Q: What does linear response in PBEsol give for CoNi3P8 in R-3, no. 148?
A: The total EPC strength is 0.44.

Task: estimate the r²SCAN+rVV10 result for RbLi2I2Br in P-4m2.
Answer: E_form -1.6 eV per atom

Q: What does r2SCAN give for Li4Al20O31 in P1?
A: The volume is 9 Å³/atom.

Task: estimate the r2SCAN result for NaTl-type lithium aluminide (spin-orbit: if heavy).
Answer: logarithmically averaged phonon energy ħω_log 21.7 meV and r2SCAN λ⟨ω²⟩ with spin-orbit correction where applied 180 meV²